Calculations on LaMo2Si2C in P4/mmm with WC yield a DOS near E_F (about ±0.2 eV) of 0.500 states/eV per atom.
With SCAN+rVV10, we obtain for RuCo2Ni2 in R-3m (+1.6% biaxial strain in the (0001) plane, other dimensions held) a DOS near E_F (about ±0.2 eV) of 1.176 states/eV per atom, a DOS spin polarization near E_F of -43.04 % and a maximum atom-resolved spin moment of 1.937 Bohr magnetons.
Calculations on CoNiAgIr in Pmm2 (-0.5% uniaxial strain along [010]) with MS-PBEl yield a DOS near E_F (about ±0.2 eV) of 0.886 states/eV per atom, an average v_F of 3.107 10⁵ m/s, a DOS spin polarization near E_F of -38.91 %, a maximum atom-resolved spin moment of 2.065 Bohr magnetons, a strain energy per atom of 0.340 meV/atom and a longitudinal stress in uniaxial tension (+) or compression (−) of -1.175 GPa.
With optB88-vdW, we obtain for Rh2Cu3 in R-3m (+1% biaxial strain in the (0001) plane) a DOS near E_F (about ±0.2 eV) of 0.912 states/eV per atom.